First-principles data

- Hf₄SSe₇ (P3m1, No. 156): optB86b-vdW (remark: doubtful: it includes the strain energy of another functional's geometry) energy of formation -1.40 eV per atom
- In₃GaAs₄ (indium gallium arsenide) (Amm2, No. 38): PBEsol energy of formation -0.21 eV per atom
- ScHf₃C₂S₂ (P3m1, No. 156): optB86b-vdW energy of formation -1.51 eV per atom
- Sc-Zr-Pd compound ScZrPd₆ (P4/mmm, No. 123): PET-OMat-S (machine-learned potential) energy of formation -0.86 eV per atom
- Ag-Ga compound Ag₃Ga (Pm3̄m, No. 221): WC energy of formation -0.02 eV per atom
- Be4IrAl (F-43m): PBEsol energy of formation -0.58 eV per atom
- BaIn2P2 (R-3m): vdW-DF-cx (remark: doubtful: it includes the strain energy of another functional's geometry) energy of formation -0.60 eV per atom
- Hg₅Se₃Te₂ (R3m, No. 160): mBEEF energy of formation -0.22 eV per atom